* MgSn5O6 (Cm, No. 8): DFT (LDA) theoretical largest spacing between adjacent energy levels near the Fermi level 0.736 eV, theoretical energy of the lowest unoccupied state relative to the highest occupied state 0.736 eV
* Sn2Ge5Si (P3m1, No. 156), In dopant on a Sn site (next to 3 Ge and 1 Si), on 1 of 8 sublattice sites: DFT-PBEsol substitutional energy 0.30 eV
* WMoSe3Te (P3m1, No. 156), neutral antisite Se on the W sublattice (next to 6 Se), calculated in a cell of 36 atoms: HSEsol (remark: doubtful: the moment doesn't fit the electron count, so bands are partly filled on this k-mesh) theoretical energy of the lowest unoccupied state relative to the highest occupied state 0.000 eV, total spin moment ms of the cell 0.501 Bohr magnetons, largest local spin magnetic moment μ_spin 0.227 Bohr magnetons
* NbNiAl2(100) surface (I-4m2, No. 119), 7.5 Å thick film: DFT-PBEsol specific surface energy 2.01 J/m²
* LiTi3S6 (P-3m1, No. 164), neutral antisite Li on the S sublattice (site 3 of 3), 40-atom supercell, referenced to the pure elements: DFT-PBEsol (remark: doubtful: it includes the strain energy of another functional's geometry) defect formation enthalpy ΔHf 3.92 eV
* NbAl12 (Im-3, No. 204): PET-OMAD-S (machine-learned potential) (remark: without LO-TO splitting) top zone-centre optical mode 336 cm^-1
* MnNiAs2O6 (R3m, No. 160): DFT-PBEsol theoretical Eg 0.61 eV
* Bi2SbGaTe6 (Cm, No. 8), 2D form, 1-layer-thick film: rev-vdW-DF2 mean nearest-neighbour distance 2.930 Å, geometric thickness (center to center of the outermost atoms) 7.645 Å, lattice parameter a 4.240 Å, b 7.434 Å
* Zr2GeSiO8 (Pm): TASK theoretical Eg 3.63 eV
* LaRh2As2 (P4/nmm), (100) surface, 6.5 Å film: DFT-PBE vacuum work function 3.92 eV
* Ta2NbRu3(110) surface (P4/mmm, No. 123), 6.5 Å thick film: PW91 density of electronic states g(E) within roughly 0.2 eV on either side of the Fermi level 0.777 states/eV per atom
* t-HfO2(100) surface, 10.8 Å thick film: rev-vdW-DF2 ionisation energy 6.09 eV
* Al2PSb(11-20) surface (R3m, No. 160), 6.2 Å thick film: rSCAN (remark: doubtful: it includes the strain energy of another functional's geometry) specific surface energy 0.73 J/m²
* SnSi3O8 (P2, No. 3): DFT-PBE (remark: doubtful: it includes the strain energy of another functional's geometry) formation energy per atom -2.20 eV/atom
* VWN2 (P-6m2, No. 187): DFT-PBEsol density of electronic states g(E) within roughly 0.4 eV on either side of the Fermi level 0.436 states/eV per atom
* Ga4Se3S (P3m1), neutral S-on-Se antisite (site 2 of 3), under +2% of biaxial strain in the (0001) plane, 32-atom cell, from the pure elements: RPBE+D3 (remark: doubtful: it includes the strain energy of another functional's geometry) defect formation enthalpy ΔHf -0.17 eV